Formula	System	Theory	Remark	Result
bare monoclinic-phase HfO2 (-111) substrate	O atom (in C11H10Co2O5; bonded to C, and to Hf of the surface; one of 2 alike) of the adsorbed product of the step CCTBA → CO* + C11H10Co2O5* (CCTBA dissociates at its Co-C bond), coverage 0.76 × 10¹⁴ cm⁻²	r2SCAN ΔSCF on r2SCAN+rVV10 geometries	its lab check passed, but had no case like this; the product may have lower forms	initial-state part of the O 1s shift (relative to the substrate's own line) 2.98 eV
α-cristobalite SiO2(101) surface with 4.9 single silanol groups per nm²	O atom (in C4H13N2O3Si; bonded to 2 O) of the adsorbed product of the step O-SiH(NMe2)2* + O3 → O-SiH(NMe2)(NMeCH2-OOOH)* (earlier: SiH(NMe2)3 binds at O-H and loses NMe2 as HNMe2), coverage 0.61 × 10¹⁴ cm⁻²	r2SCAN ΔSCF on r2SCAN+rVV10 geometries	not checked against measurements; the product may have lower forms	initial-state part of the O 1s shift (relative to O bonded to 2 O in gaseous O3) -4.53 eV
β-Si3N4(0001) with 6.0 Si-H and 6.0 NH per nm²	O atom (in HO2; bonded to O, and to Si of the surface) of reacted O2 (turned into HO2 (with H from the slab, on Si)), coverage 0.67 × 10¹⁴ cm⁻²	r2SCAN ΔSCF on r2SCAN+rVV10 geometries	not checked against measurements; other products may be lower	initial-state part of the O 1s shift (relative to O bonded to 2 H in gaseous H2O) 0.60 eV
a-SiO2-coated a-InGaZnO4	O atom (bonded to 1 Ga at 1.89 Å, 1 W at 1.90 Å and 1 In at 2.22 Å; bonded to the added W; 6.3 Å into the amorphous InGaZnO4 from the other interface) at W on Ga's site with added H (charge +3; spin moment 1 μB; 6.8 Å into the amorphous InGaZnO4 from the interface) in a stack	PBEsol ΔSCF on HSE06 geometries	atoms' shifts narrowly missed their lab check; one small model of the interface; includes a wider rearrangement of the stack; an unsure alignment	initial-state part of the O 1s shift (relative to the mean line inside the amorphous InGaZnO4 without the defect) 1.61 eV; final-state (screening) part of the O 1s shift (relative to the mean line inside the amorphous InGaZnO4 without the defect) -0.22 eV
hydroxylated (0001) slab of hexagonal La2O3 (OH coverage: 10.0 nm⁻²)	surface O atom (bonded to H and 3 La, and to Zr of the adsorbate; donating an H bond to O; 0.1 Å below the adsorbate-free surface's top heavy atom) beside the adsorbed product of the step O-Zr(NMe2)3* + H2O → O-Zr(NMe2)2(OH)* + HNMe2 (earlier: Zr(NMe2)4 binds at O-H and loses NMe2 as HNMe2), coverage 0.83 × 10¹⁴ cm⁻²	r2SCAN ΔSCF on r2SCAN+rVV10 geometries	its lab check passed, but had no case like this; one of several forms of this termination; the surface is metastable, as it has a lower form; the substrate's O line converged slowly; the product may have lower forms	initial-state part of the O 1s shift (relative to the substrate's own line) 0.90 eV
hydroxylated w-ZnO(0001) with a bridging OH coverage of 5.6 nm⁻²	surface O atom (bonded to Zn, and to Cl of the adsorbate; accepting an H bond from O; 0.7 Å above the adsorbate-free surface's top heavy atom) beside reacted Cl2 (split into Cl (on Zn) and Cl (on O and Zn)), coverage 0.92 × 10¹⁴ cm⁻²	r2SCAN ΔSCF on r2SCAN+rVV10 geometries	its lab check passed, but had no case like this; the slab has an unscreened polarization field; the slab's own field lowers the top's lines by roughly 0.2 eV against the substrate's; other products may be lower	initial-state part of the O 1s shift (relative to the substrate's own line) 0.87 eV
Si(100)-(2×1), with one Br on each dimer atom	O atom (in Cl2MoO2; bonded to Mo, and to Si of the surface) of reacted MoO2Cl2 (turned into BrCl2MoO2 (with Br from the slab, on Si)), coverage 0.85 per nm²	r2SCAN ΔSCF on r2SCAN+rVV10 geometries	not checked against measurements; other products may be lower	initial-state part of the O 1s shift (relative to O bonded to Mo in gaseous MoO2Cl2) -0.09 eV
bare GaAs (110) substrate	O atom (bonded to C) of intact adsorbed CO, coverage 0.74 × 10¹⁴ cm⁻²	r2SCAN ΔSCF on r2SCAN+rVV10 geometries	not checked against measurements	initial-state part of the O 1s shift (relative to O bonded to C in gaseous CO) 1.10 eV
hydroxylated α-Al2O3(0001) surface with 15.3 bridging OH groups per nm²	surface O atom (bonded to 2 Al, and to Sb of the adsorbate; accepting an H bond from O; 0.1 Å above the adsorbate-free surface's top heavy atom) beside the adsorbed product of the step O-H* + Sb(NMe2)3 → O-Sb(NMe2)2* + HNMe2, coverage 0.73 × 10¹⁴ cm⁻²	r2SCAN ΔSCF on r2SCAN+rVV10 geometries	its lab check passed, but had no case like this; the product may have lower forms	initial-state part of the O 1s shift (relative to the substrate's own line) 0.47 eV
adsorbate-free Cu (111) facet	O atom (bonded to C and Si, and to Cu of the surface; one of 2 alike) of intact adsorbed SiMe(OMe)3, coverage 1.14 × 10¹⁴ cm⁻²	r2SCAN ΔSCF on r2SCAN+rVV10 geometries	not checked against measurements	initial-state part of the O 1s shift (relative to O bonded to C and Si in gaseous SiMe(OMe)3, after adding the adsorbate-free surface's work function) 2.25 eV
bare monoclinic-phase ZrO2 (-111) substrate	O atom (bonded to O, and to O of the surface) of intact adsorbed O3, coverage 0.75 × 10¹⁴ cm⁻²	r2SCAN ΔSCF on r2SCAN+rVV10 geometries	its lab check passed, but had no case like this	initial-state part of the O 1s shift (relative to the substrate's own line) 4.21 eV
HfO2/SiO2/Si0.75Ge0.25(001) (channel strained to Si)	O atom (bonded to 2 Si at 1.61 to 1.63 Å with an angle of 159°; 2.3 Å from the defect's centre; 0.1 Å into the Si0.75Ge0.25 from the Si0.75Ge0.25/SiO2 interface at the channel's lower face) at a Si dangling bond (backed by two Ge and one O) with added S (charge 0; spin moment 1 μB; 0.8 Å into the amorphous SiO2 from the Si0.75Ge0.25/SiO2 interface at the channel's lower face) in a stack	PBEsol ΔSCF on HSE06 geometries	atoms' shifts narrowly missed their lab check; one small model of the interface; the alloy is an ordered stand-in	initial-state part of the O 1s shift (relative to the same atom without the defect) -0.27 eV; final-state (screening) part of the O 1s shift (relative to the same atom without the defect) -0.29 eV
clean β-Ga2O3(010) surface	O atom (bonded to Mo) of intact adsorbed MoO2Cl2, coverage 0.73 × 10¹⁴ cm⁻²	r2SCAN ΔSCF on r2SCAN+rVV10 geometries	not checked against measurements; the surface is metastable, as it has a lower form; at best metastable, as a reacted form is lower	initial-state part of the O 1s shift (relative to O bonded to Mo in gaseous MoO2Cl2) 0.09 eV
a-HfO2-coated a-SiO2	O atom (bonded to 1 Si at 1.62 Å and 1 Hf at 1.97 Å with an angle of 132°; 2.4 Å from the defect's centre; 1.5 Å into the amorphous SiO2 from the interface) at interstitial H (charge -1; 2.3 Å into the amorphous SiO2 from the interface) in a stack	PBEsol ΔSCF on HSE06 geometries	atoms' shifts narrowly missed their lab check; one small model of the interface; includes this model's interface dipole	initial-state part of the O 1s shift (relative to the mean line inside the amorphous HfO2 without the defect) -0.87 eV; final-state (screening) part of the O 1s shift (relative to the mean line inside the amorphous HfO2 without the defect) 0.73 eV